Computed values

orthorhombic Ca2Ir3Sn5 (Cmc21) by r2SCAN -> nearest-neighbour Ir–Sn distance 2.63 Å, nearest-neighbour Ca–Ir distance 2.88 Å, nearest-neighbour Ca–Sn distance 3.13 Å
In2Ge2O7 (Fd-3m) by HSE06 -> calculated band gap E_g 3.1 eV [experiment: In2Ge2O7 (C2/m): band gap = 4.43 eV]
orthorhombic Hf2Ni3Pt3 (Pmmm) by r2SCAN -> enthalpy of formation -0.8 eV atom⁻¹
PaNpPu2S4 (P2/m) by r2SCAN -> on-site magnetic moment m_Pa -0.73 μB, on-site magnetic moment m_Np 3.68 μB
orthorhombic Zr4C2As (Cmcm) by r2SCAN -> intensity reflection coefficient at 450 nm 41 %, intensity reflection coefficient at 550 nm 40 %, intensity reflection coefficient at 633 nm 44 %, intensity reflection coefficient at 650 nm 46 %
tetragonal ScTaFe2 (P4/mmm) by r2SCAN -> plasma energy ħω_p 3.39 eV, RMS Fermi velocity 4.65 ×10⁵ m/s, ρ·λ 21.3 ×10⁻¹⁶ Ω m², smallest principal plasma frequency 2.58 eV, largest intraband plasma frequency 3.73 eV, resistivity–mean free path product along the best axis 17.1 ×10⁻¹⁶ Ω m²
orthorhombic NbV2Rh (Ama2) by r2SCAN -> stiffness coefficient c11 421 GPa, stiffness coefficient c12 126 GPa, stiffness coefficient c13 127 GPa, stiffness coefficient c22 348 GPa, stiffness coefficient c23 190 GPa, stiffness coefficient c33 350 GPa
barite-type barium chromate by HSE06 -> calculated smallest valence-to-conduction band separation at the same k-point 4.41 eV, calculated fundamental gap including spin–orbit effects 4.39 eV [experiment: band gap = 2.6 eV, band gap = 2.63 eV]
tetragonal Ti2RhIn (P4/mmm) by r2SCAN -> maximum integrated spin magnetization within an atomic sphere 0.63 μB
hexagonal Ba2InAlO5 (P63/mmc) by r2SCAN -> 3p orbital population per Al atom (occupied states) 0.8, barycentre of the filled part of the Al 3p band referenced to the valence band edge E_v -3.21 eV, 2p orbital population per O atom (occupied states) 5.2, barycentre of the filled part of the O 2p band referenced to the valence band edge E_v -1.91 eV
triclinic Ti4Ta2WMo2 (P-1) by r2SCAN -> plasma energy ħω_p 4.05 eV, RMS Fermi velocity 3.37 ×10⁵ m/s, ρ·λ 11.2 ×10⁻¹⁶ Ω m², smallest principal plasma frequency 3.60 eV, largest intraband plasma frequency 4.77 eV, resistivity–mean free path product along the best axis 8.36 ×10⁻¹⁶ Ω m²
rhombohedral Co3NiAs12 (R-3) by r2SCAN -> average Bader volume of Co 11.4 Å³, average Bader volume of Ni 11.8 Å³, average Bader volume of As 19.4 Å³